{"formula": "initially clean TiN(100) surface with O added to a coverage of 8.4 × 10¹⁴ cm⁻²", "case": "recoil ejection of O from the surface, kick along the outward normal to the O atom, which has 2 O-Ti bonds to the surface and is outermost, 0.71 nm² cell at 0 K", "xc": "r2SCAN meta-GGA", "remark": "not checked against measurements", "frozen-atom removal energy (to take neutral O far away with every atom frozen) [eV]": 8.74}
{"formula": "amorphous oxide with a metal composition of In:Ga:Zn = 2:1:3", "case": "Zn atom (bonded to 4 O; 3.98 Å from the defect) at an O vacancy holding two H (charge +2; as one H on metal and a hydroxyl; the missing O was bonded to 3 In and 1 Zn; nearest metals In at 2.1 Å, In at 2.1 Å, Zn at 2.5 Å, In at 2.6 Å and Zn at 3.2 Å)", "xc": "HSE06 on r2SCAN geometries", "remark": "such values missed their lab check; a learned potential made the glass; the sign means little, as η is near 1", "quadrupole coupling C_Q of ⁶⁷Zn [MHz]": 12.7}
{"formula": "amorphous In-Ga-O with In:Ga = 1:2", "case": "O atom (neighbours Ga at 1.86 Å (which has 4 O), Ga at 1.87 Å (5 O), Ga at 1.91 Å (4 O); 3.06 Å from the defect) at an O vacancy (charge +2; the missing O was bonded to 2 Ga; nearest metals Ga at 1.9 Å, Ga at 2.7 Å, Ga at 2.8 Å, In at 2.8 Å and Ga at 3.1 Å), 1 eV broadening, energy scale calibrated to ZnO's measured peak", "xc": "r2SCAN with half a core hole", "remark": "such values missed their lab check; a learned potential made the glass", "onset of the O K-edge absorption (where the cross-section reaches 0.25 Mb) [eV]": 533.21, "centroid of the O K-edge absorption (over 528 to 548 eV) [eV]": 539.52, "peak energy of the O K-edge absorption (1st of 3 peaks) [eV]": 536.1, "peak energy of the O K-edge absorption (2nd of 3 peaks) [eV]": 538.6, "peak energy of the O K-edge absorption (3rd of 3 peaks) [eV]": 541.0}
{"formula": "4H-SiC", "sg": "P63mc", "case": "Mg on Si's site next to Si on C's site, on the quasi-cubic site of C and the quasi-cubic site of Si, net spin 1 μB at charge -1 and 0 μB at charge -2", "xc": "HISS", "remark": "the pair isn't bound at some charges; such values missed their lab check", "emission width at 0 K (electron capture at charge -1) [eV]": 0.39, "emission width at 0 K (hole capture at charge -2) [eV]": 0.39}
{"formula": "CoSi₂", "sg": "Fm3̄m", "case": "cleavage along a (111) plane doped with N at Si sites, fluorite-type structure, 2.05 N per nm² or 1 per 4 primitive cells of the plane, neutral cell, cut between atomic planes 1.53 Å apart, with Si outermost on both sides", "xc": "r2SCAN meta-GGA", "remark": "r2SCAN probably overstates the clean faces' magnetism", "rigid separation energy (at a rigid opening of 0.25 Å) [J/m²]": 0.425, "rigid separation energy (at a rigid opening of 0.45 Å) [J/m²]": 1.021, "rigid separation energy (at a rigid opening of 0.65 Å) [J/m²]": 1.618, "rigid separation energy (at a rigid opening of 0.9 Å) [J/m²]": 2.232, "rigid separation energy (at a rigid opening of 1.4 Å) [J/m²]": 2.949, "rigid separation energy (at a rigid opening of 2.2 Å) [J/m²]": 3.289}
{"formula": "hydroxylated m-ZrO₂(1̄11) at a bridging OH coverage of 4.5 nm⁻²", "case": "Cl atom (in Cl3Ti; bonded to Ti) of the adsorbed product of the step O-H* + TiCl4 → O-TiCl3* + HCl, coverage 0.75 per nm²", "xc": "r2SCAN on r2SCAN+rVV10 geometries", "remark": "the product may have lower forms", "Bader charge of Cl (ground state) [e]": -0.59, "Bader charge of Cl (with the core hole, counting its charge) [e]": 0.09, "adsorbate's gain of Bader electrons with the core hole (which overstates the charge transfer)": 0.29}
{"formula": "isolated Au_ad on Ti(0001) (biaxial tension, ε = 1.5%)", "xc": "transition-state theory on r2SCAN+rVV10 with PBEsol's prefactor", "remark": "not checked against measurements; only a scale, as the barrier is under 3 kT", "rate per path of hopping in the easiest direction (250 °C) [s⁻¹]": 1.3e+11, "rate per path of hopping in the easiest direction (400 °C) [s⁻¹]": 2.3e+11}
{"formula": "baddeleyite-type HfO₂", "case": "C_O–Sr_Hf, in its lowest form at each charge", "xc": "DD-r2SCAN", "remark": "the pair may not be bound; the supercell may bias an open shell's anisotropy; not checked against measurements", "lowest principal value of the elastic dipole (positive if it expands the crystal) (charge -3, Fermi level at the valence band top) [eV]": 22.7, "middle principal value of the elastic dipole (positive if it expands the crystal) (charge -3, Fermi level at the valence band top) [eV]": 29.7, "highest principal value of the elastic dipole (positive if it expands the crystal) (charge -3, Fermi level at the valence band top) [eV]": 39.8}
{"formula": "CTa", "sg": "Fm3̄m", "case": "in shear on (110) along [1-10], other stresses relaxed", "xc": "r2SCAN meta-GGA", "remark": "past the first instability in r2SCAN", "strain normal to the plane (at 10.5% shear strain) [%]": 1.6, "strain normal to the plane (at 14% shear strain) [%]": 3.0, "strain normal to the plane (at 17.5% shear strain) [%]": 4.8, "strain normal to the plane (at 19.8% shear strain) [%]": 6.3, "strain normal to the plane (at 21% shear strain) [%]": 7.1, "strain normal to the plane (at 22.8% shear strain) [%]": 8.4}
{"formula": "Zr", "sg": "P6₃/mmc", "case": "F diffusing interstitially, in the fastest direction, nearly isotropic", "xc": "r2SCAN + harmonic transition-state theory", "remark": "not checked against measurements", "log10 of the diffusivity in m²/s (100 °C)": -24.3, "log10 of the diffusivity in m²/s (400 °C)": -16.3, "log10 of the diffusivity in m²/s (800 °C)": -12.6, "activation energy of diffusion (Arrhenius slope at 400 °C) [eV]": 1.33, "log10 of the diffusion prefactor D0 in m²/s (400 °C)": -6.3}
{"formula": "HfO₂ etching by aqueous HF₂⁻ plus NH₄⁺ (cluster Hf(OH)₃-OHf(OH)₃, Hf-O bond broken)", "case": "3 further explicit waters, etchant at 1 mol/L, its parts already together, an alternative to the lowest path found, a path on which the metal first binds the new group", "xc": "PBE0-D3(BJ)/SMD//B3LYP-D4", "remark": "this method missed its lab check; the metal has fewer neighbors than in many solids, so may react far more easily than its film; the metal may hold too few waters; ωB97M-V's barriers on metals are below measured ones; forms with a further bridge, which can be much lower, were left out", "Gibbs energy barrier at 25 °C (largest rise from the reactants or any minimum reached first) [kJ/mol]": 50.9}
{"formula": "the gas-phase protolysis Ni(CH2CHCH2)2 + HBr → Ni(CH2CHCH2)Br + CH3CHCH2", "xc": "PW6B95-D3(BJ)//ωB97X-D3(BJ)", "remark": "the same calculation in ωB97M-V missed its lab check on activation energies", "activation enthalpy at 298 K (from separated reactants, singlet path) [kJ/mol]": 22.5}
{"formula": "amorphous In-Zn-O with In:Zn = 2:1", "case": "O atom (bonded to 2 In and 2 Zn; 3.97 Å from the defect) at an O vacancy with one H 3.8 Å away (charge -1; as H on metal; the missing O was bonded to 3 In and 1 Zn; the metals nearest to the vacant site are Zn at 1.8 Å, In at 1.8 Å, In at 2.2 Å, Zn at 2.9 Å and In at 3.2 Å)", "xc": "LAK on r2SCAN geometries", "remark": "such values missed their lab check; a learned potential made the glass; it may ionize in a larger cell; metals trap two of the electrons, and in HSE06 such forms are almost never as stable as charge +1; the sign means little, as η is near 1", "quadrupole coupling C_Q of ¹⁷O [MHz]": 3.09}
{"formula": "PTa", "sg": "I4₁md", "case": "free-standing (100) slab, 1.83 nm thick,, 11 atomic layers, 300 K, current along [001]", "xc": "r2SCAN meta-GGA", "remark": "not checked against measurements; magnetic here, unlike the bulk, perhaps spuriously; functionals differ widely on its moments; very sensitive to the Fermi level", "ballistic conductance per width [G₀/nm]": 1.62, "ballistic conductance per cross-sectional area [×10¹⁵ S/m²]": 0.0687, "ratio to the bulk's ballistic conductance per area": 2.92, "ratio to the bulk's conductivity (at the same constant relaxation time)": 1.61, "share of the ballistic conductance in the majority spin channel [%]": 63}
{"formula": "amorphous In-Zn-O with In:Zn = 5:1", "case": "O atom (bonded to 4 In; 3.78 Å from the defect) at interstitial H (charge -1; as a hydroxyl; nearest metals Zn at 2.4 Å, In at 2.6 Å, In at 2.6 Å, In at 2.7 Å and In at 2.9 Å)", "xc": "LAK on r2SCAN geometries", "remark": "such values missed their lab check; a learned potential made the glass; metals trap two of the electrons, and in HSE06 such forms are almost never as stable as charge +1; includes a lasting rearrangement of the glass", "quadrupole coupling C_Q of ¹⁷O [MHz]": 2.11}
{"formula": "ZnTe", "sg": "F-43m", "case": "Sb on Zn's site, net spin 0 μB at charge +1 and 1 μB at charge 0", "xc": "r2SCAN meta-GGA", "remark": "one vibration describes it poorly; such barriers missed their lab check, and real ones can be far lower", "classical capture barrier from the configuration-coordinate curves (electron capture at charge +1) [eV]": 0.00, "Marcus capture barrier (electron capture at charge +1) [eV]": 0.00}
{"formula": "near-interfacial V_O defect with one N atom added, a-Al₂O₃ on a-InGa₃Zn₂O₈", "case": "0.7 Å into the amorphous Al2O3 from interface 1", "xc": "HISS", "remark": "one site in one model; a lower state of another sort isn't counted; a lower structure may be missing; the passivant doesn't stay bonded at the defect; includes a wider rearrangement of the stack; an unsure charge correction; not checked against measurements", "binding energy (positive if bound) relative to a free N atom (Fermi level at the VBM of amorphous InGa3Zn2O8) [eV]": 7.30}
{"formula": "rock salt AlN with Be on 4.17% of the cation sites and Ti on 4.17% of the cation sites", "case": "stress-free, one quasi-random Al44Be2Ti2N48 cell", "xc": "HSE06 on r2SCAN+rVV10 geometries", "remark": "the same calculation in r2SCAN+rVV10 missed its lab check", "energy relative to the wurtzite phase [meV per formula unit]": 279.7}
{"formula": "amorphous Ga-Zn-O with Ga:Zn = 2:1", "case": "O atom (bonded to 2 Ga and 1 Zn; 3.40 Å from the defect) at interstitial H (charge +1; as a hydroxyl; nearest metals Ga at 2.3 Å, Ga at 2.5 Å, Ga at 2.5 Å, Ga at 2.7 Å and Zn at 2.8 Å)", "xc": "LAK on r2SCAN geometries", "remark": "such values missed their lab check; a learned potential made the glass; includes a lasting rearrangement of the glass", "quadrupole coupling C_Q of ¹⁷O [MHz]": 4.76}
{"formula": "zinc-blende SiGe", "sg": "F-43m", "case": "Re on Si's site, an ordered alloy, charge 0, spin 1/2, about D2d symmetry, nucleus: Si with 4 Ge at 2.40 Å, 7.85 Å from the atom with the most spin, mean of 4 alike", "xc": "HSE06 hybrid DFT", "net spin on the atom (in its Voronoi cell) [electrons]": -0.002, "net p spin on the atom (in its PAW sphere) [electrons]": -0.001}
{"formula": "MgO", "sg": "Fm-3m", "case": "vacancy of Mg, net spin 3 μB at charge +1 and 2 μB at charge 0", "xc": "DD-r2SCAN", "remark": "the carrier changes its orbital on the way; from an extrapolated curve; such barriers missed their lab check, and real ones can be far lower", "classical capture barrier from the configuration-coordinate curves (hole capture at charge 0) [eV]": 0.00}
{"formula": "Pt(111) surface with a 1/4 ML (2×2) oxygen overlayer in fcc hollow sites", "case": "reacted SiMe3Cl (split into C3H9Si (on O) and Cl (on Pt)), coverage 0.94 per nm²", "xc": "r2SCAN on r2SCAN+rVV10 geometries", "remark": "other products may be lower", "work function with the adsorbate [eV]": 5.32}
{"formula": "transition state for gas-phase ligand exchange between IrH₃F₃ and AlH₃ to give IrH₄F₂ and AlH₂F", "case": "quartet path", "xc": "ωB97X-D3(BJ)", "Ir-F distance (breaking bond) [Å]": 2.23, "Ir-F Mayer bond order (breaking bond)": 0.17, "Al-H distance (breaking bond) [Å]": 1.61, "Al-H Mayer bond order (breaking bond)": 0.86, "Ir-H distance (forming bond) [Å]": 2.80, "Ir-H Mayer bond order (forming bond)": 0.09}
{"formula": "α-cristobalite SiO₂(101) with single silanols (one OH per surface Si) at 4.9 per nm²", "case": "reaction O-H* + Ni(iPr-amd)2 → O-Ni(iPr-amd)* + HiPr-amd (first ligand exchange; iPr-amd = N,N'-diisopropylacetamidinato), 1.63 nm² cell", "xc": "r2SCAN+rVV10", "zero-point correction to the adsorption energy before reaction [eV]": 0.04, "zero-point correction to the reaction energy (from the separated reactants to the separated products) [eV]": 0.05}